Task: estimate the rev-vdW-DF2 result for Hf(N(CH3)2) adsorbed on Si-terminated HfSi(210) (axes b < c < a).
Answer: q_Bader(ads) 0.31 e, ΔWF on adsorption, 1.07 nm² per adsorbate -1.12 eV and maximum harmonic vibrational wavenumber of the adsorbate 3029 cm^-1

Q: What does r2SCAN+rVV10 give for an N atom (in C2H6N; bonded to 2 C, and to 2 Ru of the surface) of reacted Ta(NMe2)5 (split into C8H24N4Ta (on Ru) and C2H6N (on Ru)) on bare (0001)-oriented ruthenium surface (coverage 0.99 × 10¹⁴ cm⁻²) (remark: other products may be lower)?
A: The d_min(N–C) is 1.46 Å, the longest N-C bond distance is 1.47 Å, the minimum N–Ru bond distance to the substrate is 2.13 Å, the longest N–Ru bond length to the surface is 2.20 Å and the z − z(top heavy atom of the adsorbate-free surface) is 1.8 Å.

Q: What does HSE06-D3(BJ)//r2SCAN+rVV10 give for the reaction butanal → butanal* (bound by its C and its O) on amorphous Al2O3 with 7.2×10¹⁴ OH/cm² (simulation cell cross-section 1.11 nm²) (remark: not checked against measurements; one patch of a glass that a learned potential made; the product is barely a minimum; the slab has a lower form)?
A: The energy change of reaction from isolated reactants to adsorbed products is -0.66 eV.

Q: What does optB88-vdW//r2SCAN+rVV10 give for the reaction MoOCl4 → MoCl4* + O* at a full inhibitor layer of butanal (bound by butanal → C4H7O* + ½ H2; 5.9 per nm²) on Mo (110), bare (simulation cell cross-section 1.54 nm²) (remark: not checked against measurements; a product has no bond to the surface, and might desorb)?
A: The energy change of reaction from isolated reactants to adsorbed products is -1.59 eV.